Calculated properties

a (11-22) grain boundary in Ru with O in hole 2 | PET-MAD (a learned potential) | segregation energy per point defect -0.2 eV | excess volume 0.434 angstrom
(112̄1) ruthenium grain boundary containing an interstitial carbon impurity in cavity 2 | PET-MAD (a learned potential) | segregation energy per point defect -0.26 eV | interfacial energy of the grain boundary 0.48 J m⁻² | excess volume 0.308 angstrom